First-principles data

[DFT-r2SCAN] wurtzite GaN (#186), Va_Ga-B_Ga complex, net spin 2 μB at charge -1 and 1 μB at charge -2 (remark: such values missed their lab check): luminescence band width at 0 K for capture of an electron by the defect with charge -1 = 0.33 eV, photoluminescence linewidth at 0 K for recombination of a valence-band hole with the defect in charge state -2 = 0.30 eV
[HISS] monoclinic HfO2, Ta_i, net spin 0 μB at charge +5 and 1 μB at charge +4 (remark: the same atoms are lower as another defect; an unsure charge correction; such values missed their lab check): luminescence band width at 0 K for capture of an electron by the defect with charge +5 = 0.53 eV
[DFT-HSE06] α-quartz SiO2 (P3221), interstitial Au, net spin 0 μB at charge +1 and 1 μB at charge 0 (remark: one charge is never the lowest (negative U); such values missed their lab check): photoluminescence linewidth at 0 K for recombination of a valence-band hole with the defect in charge state 0 = 0.55 eV
[HISS] cubic AsB (#216), Va_B, net spin 3 μB at charge 0 and 2 μB at charge -1 (remark: the spin is unsure; such values missed their lab check): photoluminescence linewidth at 0 K for recombination of a valence-band hole with the defect in charge state -1 = 0.15 eV
[DD-r2SCAN] 4H-CSi, Va_Si-Va_Si complex, on the hexagonal site of Si and the hexagonal site of Si, net spin 6 μB at charge -2 and 5 μB at charge -3, in a metastable form at charge -2 (remark: the same atoms are lower as another defect; the spin is unsure; the pair isn't bound at some charges; such values missed their lab check): luminescence band width at 0 K for capture of an electron by the defect with charge -2 = 0.33 eV, photoluminescence linewidth at 0 K for recombination of a valence-band hole with the defect in charge state -3 = 0.33 eV
[DD-r2SCAN] β-Si3N4 (P63/m), Ir on Si's site, net spin 0 μB at charge -3 and 1 μB at charge -4 (remark: a lower electronic state was found; an unsure charge correction; such values missed their lab check): luminescence band width at 0 K for capture of an electron by the defect with charge -3 = 0.48 eV, photoluminescence linewidth at 0 K for recombination of a valence-band hole with the defect in charge state -4 = 0.49 eV
[DD-r2SCAN] diamond cubic Si, Se_Si-Se_Si complex, net spin 0 μB at charge +2 and 1 μB at charge +1 (remark: such values missed their lab check): luminescence band width at 0 K for capture of an electron by the defect with charge +2 = 0.06 eV, photoluminescence linewidth at 0 K for recombination of a valence-band hole with the defect in charge state +1 = 0.06 eV
[DD-r2SCAN] sapphire (Al2O3), C_i, net spin 1 μB at charge +3 and 0 μB at charge +2 (remark: the same atoms are lower as another defect; such values missed their lab check): luminescence band width at 0 K for capture of an electron by the defect with charge +3 = 0.73 eV